Calculations on As₈BiGa₃₁P₂₄ [R3m, rhombohedral] with r2SCANh yield a density of 4.57 g/cc.
Calculations on Cu19Sn20I [R-3m] with r2SCAN+rVV10 yield a density of 8.05 g/cc, an energy above the lowest-energy combination of other phases of 27 meV atom⁻¹, a cohesive energy of 3.74 eV/atom and a density of states at the Fermi energy of 0.32 per eV per atom.
Calculations on ordered BeTe₀.₂₅Se₀.₇₅ [P3m1, trigonal] with r2SCAN+rVV10 yield a density of 4.52 g/cc, an energy above the lowest-energy combination of other phases of 43 meV atom⁻¹ and a cohesive energy of 4.05 eV/atom.
Calculations on Mg7Si6PoF42 [R-3] with r²SCAN yield a density of 3.45 g/cc, an energy above the lowest-energy combination of other phases of 23 meV atom⁻¹ and a cohesive energy of 4.87 eV/atom.